First-principles data

LAK on r2SCAN geometries gives an O atom (bonded to 1 Ga and 3 Zn; 3.38 Å from the defect) at an O vacancy holding one H (charge +1; as H on metal; the missing O was bonded to 1 Ga and 2 Zn; nearest metals Ga at 1.8 Å, Zn at 1.9 Å, Zn at 2.6 Å, Zn at 3.4 Å and Ga at 3.4 Å) in amorphous Ga-Zn-O with Ga:Zn = 1:2 (remark: such values missed their lab check; a learned potential made the glass) a ¹⁷O C_Q of -1.54 MHz.

r2SCAN ΔSCF gives an O atom (of a hydroxyl; neighbours Zn at 2.04 Å (which has 4 O), Zn at 2.22 Å (5 O), In at 2.52 Å (6 O); H at 0.970 Å; 0.97 Å from the defect) at interstitial H (charge +1; as a hydroxyl; nearest metals Zn at 2.4 Å, Ga at 2.6 Å, Zn at 2.6 Å, Zn at 2.7 Å and In at 2.8 Å) in amorphous In-Ga-Zn oxide (In:Ga:Zn = 5:1:6) (remark: a learned potential made the glass; without the cell's charged background, about 0.2 eV higher per unit of positive charge) an O 1s core-level binding energy shift relative to the O average in the defect-free film of 1.53 eV.

r2SCAN+rVV10//rev-vdW-DF2 predicts that the reaction Sc(acac)3* → Sc(CH3C(O)CHC(CH2)O)(acac)2* + H* on Al/Sc-terminated Al3Sc(111) precovered with 2.5 CH3CH(CH2)CH3 per nm² (2.03 nm² cell, acac: acetylacetonate) (remark: the same calculation in rev-vdW-DF2 missed its lab check on clean surfaces' barriers; it binds differently on the clean surface) has a coverage-induced shift of the transition-state energy from its clean-surface value, both relative to the gas phase of 1.01 eV.

r2SCAN+rVV10//rev-vdW-DF2 predicts that the reaction Cu(dmap)* + H* → Cu* + Hdmap* on Al/Cu-terminated η2-CuAl(001) (axes b < c < a) (Hdmap: 1-dimethylamino-2-propanol, dmap: 1-dimethylamino-2-propoxide) (remark: this method puts whole depositions too far uphill) has a surface reaction energy ΔE, each adsorbate in its own cell of 1.30 eV.

PW6B95-D3(BJ)//ωB97X-D3(BJ) gives the product complex of the gas-phase ligand exchange Nb(N(CH3)2)5 + AlH(CH3)2 → NbH(N(CH3)2)4 + Al(N(CH3)2)(CH3)2 (singlet) (remark: not checked against measurements) a 298 K enthalpy referenced to the isolated reactants of -168.6 kJ/mol.

RPBE gives a regular As-As bond near the Al₂O₃/As-terminated In₀.₅Ga₀.₅As(001) interface (1.2 Å into the In0.5Ga0.5As from interface 1, the upper As-terminated (001) face of In0.5Ga0.5As against Al2O3, total charge 0, reaction: among the atoms of As-As + HCl, a step that breaks As-As and As-H and forms As-As and As-H) (remark: one path at one site in one model; a more direct path may be much lower; not checked against measurements) a forward activation energy of 1.50 eV and a reverse energy barrier of 2.23 eV.

r²SCAN predicts that an In atom (neighbours O at 2.08, 2.11, 2.13, 2.25, 2.31 and 2.35 Å; nearest metal Ga at 3.00 Å; 6.2 Å from the defect) at an O vacancy holding one H (charge 0; as H on metal; the missing O was bonded to 1 In, 2 Ga and 1 Zn; nearest metals Ga at 1.8 Å, Ga at 2.2 Å, In at 2.4 Å, Zn at 2.9 Å and Ga at 3.6 Å) in a-In–Ga–Zn–O with cation ratio In:Ga:Zn = 2:3:1 (remark: not checked against measurements; a learned potential made the glass; it may ionize in a larger cell; this method's Ga and In couplings were 30 to 70% too small in two measured radicals; the isotropic part lacks core polarization; this form is never the stable one in HSE06) has an isotropic ¹¹⁵In HFCC of 116 MHz, a ¹¹⁵In hyperfine coupling tensor principal component (smallest in magnitude) of 115 MHz, a principal hyperfine parameter A_ii of ¹¹⁵In (second largest in magnitude) of 116 MHz and a strongest principal hyperfine coupling to the indium-115 nucleus of 118 MHz.

PBEsol ΔSCF on r2SCAN+rVV10 geometries gives an N atom (bonded to 2 H and C, and to Si of the surface) of intact adsorbed aniline on Si₀.₅Ge₀.₅(100)-p(2×2) (clean, asymmetric-dimer model) (adsorbed at an areal density of 0.82/nm²) (remark: one random arrangement of the alloy) a N 1s BE (vs. E_vac of the adsorbate-free surface, one-point calibration to experiment) of 406.21 eV.

DD-PBE0 on HSE06 geometries gives the Sn_Ga–V_Ga complex in ZB gallium monoarsenide (charge 0, spin 1, about Cs symmetry, nucleus: As with 4 Ga at 2.45 to 2.47 Å, 7.87 Å from the atom with the most spin, mean of 2 alike) (remark: probably depends on the cell's size; the isotropic part lacks core polarization) a ⁷⁵As isotropic hyperfine coupling constant a_iso of 3.23 MHz and an axial component T of the As-75 hyperfine tensor (A∥ = a_iso + 2T) of 8.08 MHz.

r2SCAN+rVV10 predicts that Na/Al co-doped rocksalt ZnO with 8.33% Na and 8.33% Al on the cation sites (zero stress, one Zn₄₀Na₄Al₄O₄₈ special quasirandom structure (SQS)) (remark: not checked against measurements) has a lattice parameter a of 4.250 Å.

r2SCAN on HSE06 geometries gives the F_O–Y_Hf complex in ordered Hf₀.₅Zr₀.₅O₂ [#7] (polar orthorhombic phase, Hf and Zr in alternate (001) planes, charge +1, spin 1/2, on the O site with 2 Hf and 1 Zr at a mean 2.11 Å, about C1 symmetry, nucleus: O with 2 Zr at 2.05 to 2.35 Å, 1 Hf at 2.14 Å and 1 O at 2.35 Å, 2.35 Å from the atom with the most spin) (remark: a lower, rearranged state exists; in a test radical the isotropic part was over 25% off the all-electron value) a ¹⁷O A_iso of -52.3 MHz and a uniaxial hyperfine constant b of the oxygen-17 nucleus (A∥ = a + 2b) of -51.9 MHz.

r²SCAN predicts that Si substituting for Ni at the coincidence interface of NiAl(110) with N-terminated wurtzite AlN(0001̄) (interfacial solute density of one atom per 0.93 nm², 8:11 surface cells in coincidence at 12.4°, AlN side strained by 3.7% and -2.7%) (remark: not checked against measurements; an idealized interface, with no sites tried inside the AlN; the conductor would break within itself first) has a free-surface segregation energy from a substitutional site in bulk NiAl (negative if bound), solute on the NiAl fracture surface of -2.89 eV.